DFT results

LuPt2Al3 in P6/mmm by HSE06 → density of states within about 0.2 eV of the Fermi energy 0.352 states/eV per atom
Au4La2Nb3Ta in C222, on the lattice of La2TaNb3Ir4 by SG4 → density of states within about 0.2 eV of the Fermi energy 1.377 states/eV per atom